Within HSE06, Zn₂GeTe₄(101) surface (I-42m) (5.3 Å film) is found to have a computed VBM–CBM gap of 2.10 eV.